Calculated properties

| formula | system | theory | remark | q(E_F = E_VBM), a-InGaZn4O7 [e] | charge state of lowest formation energy at the conduction band minimum of amorphous InGaZn4O7 [e] |
|---|---|---|---|---|---|
| oxygen vacancy (V_O) close to the interface between amorphous Al2O3 and amorphous InGaZn4O7 | d = 6.7 Å from interface 2 into a-InGaZn4O7, first shell 1 Ga / 1 In / 1 Zn | HISS | one site in one model; shallow levels aren't counted; a lower structure may be missing | 2 | 0.00 |